| crystal | symmetry | functional | transverse acoustic velocity vT in polycrystalline form [km/s] | elastic Debye temperature θD [K] |
|---|---|---|---|---|
| monoclinic Mg2CdZnSe4 | Cm | MACE-MPA-0 (machine-learned potential) | 2.064 | 229.4 |